When an added F atom (bonded to 1 Ga at 2.12 Å, 1 Zn at 2.14 Å and 1 In at 2.20 Å; 3.5 Å into the amorphous InGaZnO4 from the interface) at an O vacancy with added F (charge +1; 3.5 Å into the amorphous InGaZnO4 from the interface) in a stack of atomistic model 2 of the all-amorphous SiO2-on-InGaZnO4 stack is calculated with HSE06 hybrid DFT (remark: one small model of the interface), the intrinsic-atomic-orbital (IAO) charge of F (ground state) is -0.57 e.